Q: What does r2SCAN meta-GGA give for trigonal As₂CuLuZn (space group P3m1)?
A: The bulk modulus is 90 GPa.